First-principles data

Q: What does r²SCAN on HSE06 geometries give for Ge replacing N in β-Si<sub>3</sub>N<sub>4</sub> (charge -2, spin 1/2, on the N site with 3 Si at a mean 1.74 Å, about Cs symmetry, nucleus: Si with 3 N at 1.77 to 1.83 Å and 1 Ge at 2.19 Å, with the most spin) (remark: this charge is never the stable one; the isotropic part lacks core polarization)?
A: The isotropic ²⁹Si hyperfine coupling a is -360 MHz and the axial ²⁹Si hyperfine coupling b (A∥ = a + 2b) is -28.9 MHz.

Task: estimate the PBEsol on HSE06 geometries result for a vacancy of C next to a vacancy of Si in 4H-SiC (space group P63mc) (4H polytype, charge -1, spin 1/2, on the quasi-cubic site of C and the quasi-cubic site of Si, about Cs symmetry, nucleus: Si with 4 C at 1.80 to 1.92 Å, 4.84 Å from the atom with the most spin, mean of 2 alike) (remark: a mean over unlike nuclei or directions; the isotropic part lacks core polarization).
Answer: isotropic ²⁹Si hyperfine coupling a 3.34 MHz and axial ²⁹Si hyperfine coupling b (A∥ = a + 2b) -0.75 MHz

Task: estimate the DD-PBE0 on HSE06 geometries result for S on Si's site next to a vacancy of Si in diamond cubic Si (space group Fd-3m) (charge +1, spin 1/2, about Cs symmetry, nucleus: Si with 4 Si at 2.34 to 2.38 Å, 5.91 Å from the atom with the most spin, mean of 2 alike) (remark: the isotropic part lacks core polarization).
Answer: isotropic ²⁹Si hyperfine coupling a -17.9 MHz and axial ²⁹Si hyperfine coupling b (A∥ = a + 2b) -3.49 MHz

Q: What does r²SCAN on HSE06 geometries give for a pair made of B replacing Si and Mg replacing Si in low quartz (SiO<sub>2</sub>) (charge -2, spin 1/2, about C1 symmetry, nucleus: Si with 4 O at 1.59 to 1.63 Å, 3.09 Å from the atom with the most spin) (remark: the isotropic part lacks core polarization)?
A: The isotropic ²⁹Si hyperfine coupling a is 2.65 MHz and the axial ²⁹Si hyperfine coupling b (A∥ = a + 2b) is -0.52 MHz.

Task: estimate the hybrid DFT (HSE06) result for C replacing N in Si<sub>2</sub>N<sub>2</sub>O (space group Cmc2<sub>1</sub>) (charge 0, spin 1/2, about C1 symmetry, nucleus: Si with 1 O at 1.62 Å and 3 N at 1.71 to 1.73 Å, 4.42 Å from the atom with the most spin) (remark: the isotropic part lacks core polarization).
Answer: isotropic ²⁹Si hyperfine coupling a -5.30 MHz and axial ²⁹Si hyperfine coupling b (A∥ = a + 2b) -0.57 MHz